Simulation summary

aqueous Si(GeH3)(SiH3)(OH)-GeH3 + F⁻ reaction (Si–Ge cleavage, SiGe cluster model), with 3 extra explicit water molecules and 1 M etchant, via an associative route by r2SCAN-D4/SMD//B3LYP-D4 (remark: this method missed its lab check; no saddle was found, so a constrained structure stands in for it) → Gibbs free energy change ΔG on going from the separated reactants to the second TS (Si–Ge scission) at 25 °C 41.8 kJ mol⁻¹
the reaction AlH(CH3)2* → AlH(CH3)* + CH3* on Al-terminated RuAl(100) precovered with 13.0 F per nm², 1.07 nm² cell by harmonic transition-state theory on optB88-vdW//rev-vdW-DF2 (remark: the same calculation in rev-vdW-DF2 missed its lab check on clean surfaces' barriers; the barrier may be too high, as the path starts above the reactants' lowest state; the saddle has no imaginary mode on a rigid slab; the surface itself rearranges; the layer rearranges into a higher form than its reference, and a lower one may exist; any barrier to entering the layer is left out; the saddle is mainly another motion than the bond's breaking) → log10 of the unblocked reaction probability per gas-surface encounter at 300 °C (no blocking by the layer) -3.1